{"compound": "bilayer of H-MoSTe (S-Mo-Te from the bottom) on MoSe2 midway between AbA BcB and AbA CaC stacking", "system": "stacking sequence read from the bottom up, capital letters denote anions, lattice-matched by strain", "method": "rev-vdW-DF2", "remark": "not checked against measurements; sensitive to the choice of valence shells", "energy relative to AbA BcB stacking [meV per unit cell]": 23.53, "interlayer spacing between the facing atomic planes [Å]": 3.145}
{"compound": "ZrO₂:Y (Pca2₁, 6.25% cation-site substitution, 1.56% of O sites vacant for charge balance)", "system": "(111) film with εxx = εyy = -1% in the film plane, one quasirandom Zr₃₀Y₂O₆₃ supercell, monodomain, index 1 for the long axis, index 3 for the polarization direction relative to fluorite", "method": "r²SCAN+rVV10", "remark": "not checked against measurements", "piezoelectric constant e33 [C/m²]": -1.67, "piezoelectric constant e31 [C/m²]": -1.00, "piezoelectric constant e32 [C/m²]": -1.81, "piezoelectric constant e15 [C/m²]": -0.12, "piezoelectric constant e24 [C/m²]": 0.73}